CdCaC<sub>2</sub>N<sub>4</sub> [R-3m, no. 166], superlattice with 1/1 periodicity by HLE17 => electron effective mass 0.88 electron masses
AuNiBa<sub>2</sub>As<sub>2</sub> [P-6m2, no. 187] by optB86b-vdW => density of states within about 0.2 eV of the Fermi level 0.603 states/eV per atom